DFT results

Within r2SCAN ΔSCF on r2SCAN+rVV10 geometries, a surface O atom (bonded to H and Si, and to Si of the adsorbate; donating an H bond to O; 0.1 Å below the adsorbate-free surface's top heavy atom) beside intact adsorbed SiF2 on amorphous SiO2 bearing 4.1 OH groups per square nanometer (coverage 0.69 per nm²) (remark: its lab check passed, but had no case like this; one small patch, and a learned potential made the glass; the surface is metastable, as it has a lower form; at best metastable, as a reacted form is lower) is found to have a BE(O 1s) relative to E_vac of the surface prior to adsorption (single-line experimental calibration) of 538.87 eV, an O 1s binding energy shift relative to the substrate peak of 0.66 eV, an O 1s CLS in the initial-state approximation, relative to the substrate peak of 0.61 eV and an O 1s XPS shift due to final-state effects, measured from the substrate's own peak of 0.05 eV.